{"formula": "Zr₃Al₂O (zirconium aluminum oxide)", "sg": "P4₁32", "xc": "DFT (r2SCAN)", "first-step mass uptake from ice [%]": 1.6}
{"formula": "Mg₃Al₁₄O₂₄ (magnesium aluminum oxide)", "sg": "Cm", "xc": "DFT (r2SCAN)", "first-step mass uptake from ice [%]": 8.6}